Calculated properties

YFe2Ga2C [P4/mmm], +3% biaxial strain in the (001) plane by SOGGA (remark: without LO-TO splitting) -> highest zone-center phonon frequency 463 cm⁻¹
Cd4S2TeSe [I-4m2] by MACE-MPA-0 (machine-learned potential) (remark: doubtful: the cell and its end members may not have kept one structure) -> energy of mixing from Cd2SSe and Cd2STe in the I41/amd structure 10.66 meV/atom
La2Zn2Sn [Immm] by r²SCAN+rVV10+SOC -> volume 25 Å³ per atom
nickel thiogallate (NiGa$_2$S$_4$) [#12], -4.5% [010] uniaxial strain by rVV10 -> longest distance from S to its first shell of neighbours 2.425 Å, mean transverse strain 1.037 %
WMoS$_3$Se [#156], +3.6% [0001] uniaxial strain, lateral dimensions fixed by LDA -> computed smallest direct gap 1.206 eV
Pb2Fe2OS2F2 [I4/mmm], -3% biaxial strain in the (001) plane by HSE06 -> largest spin moment on one atom 3.427 μB, energy relative to the unstrained cell 18.77 meV/atom, mean in-plane stress, positive in tension -6.194 GPa
CdSb$_2$ [#98], biaxially strained by +1.5% in the (110) plane, cell otherwise fixed by PBEsol -> computed band gap 0.0 eV
BaAg$_2$SiSe$_4$ [#121] by HSE06 -> computed band gap 1.3 eV [experiment: band gap = 1.83 eV (tetragonal)]
HfFe$_5$ [#216], +3.6% [110] uniaxial strain, lateral dimensions fixed by r2SCAN -> density of states within about 0.2 eV of the Fermi level 0.362 states/eV per atom, spin polarisation near the Fermi level -17.37 %, largest spin moment on one atom 3.080 μB, energy relative to the unstrained cell 14.86 meV/atom, uniaxial stress, positive in tension 9.459 GPa
NbMo$_2$RuN$_4$ [#156] by PBEsol -> density of states within about 0.2 eV of the Fermi level 0.525 states/eV per atom, shear modulus (Hill average) 149.4 GPa, Young's modulus (Hill average) 386.0 GPa, elastic constant C11 515.7 GPa, elastic constant C12 216.0 GPa, elastic constant C13 177.6 GPa
ScHfIrRh [F-43m] by BLYP+SOC -> formation energy -1.1 eV per atom
NiTe [R-3m], -1% uniaxial strain along [1-100] by HSE12s+SOC -> computed band gap 0.0 eV